Computed values

Formula & Space group & Functional & Formation energy [eV atom⁻¹] \\
\hline
ZrBrCl & P-6m2 & vdW-DF-cx & -1.6 \\
DyPd2Pb & Fm-3m & r2SCAN meta-GGA & -0.8 \\